DFT results

With DFT-HSE06, we obtain for Sc substituting for La in A-La₂O₃ (charge -1, spin 1/2, about Cs symmetry, nucleus: La with 7 O at 2.36 to 2.84 Å, 5.34 Å from the atom with the most spin) (remark: hardly checked against measurements for such a metal; the cell is far too small for this state; the orbital term is left out, and may be large; the isotropic part lacks core polarization) a ¹³⁹La Fermi contact hyperfine coupling of -10.4 MHz and an anisotropic HF constant b of ¹³⁹La (defined by A∥ = a + 2b) of 3.55 MHz.
With RPBE//rev-vdW-DF2, we obtain for the reaction Pt(CH3)3(Cp)* → Pt(CH2)(CH3)2(Cp)* + H* on Pt(111) (remark: this method puts whole depositions too far uphill; an adsorbate's ring lies on the surface, and has nearly left its metal) a reaction energy at infinite separation of the adsorbed species of -0.58 eV.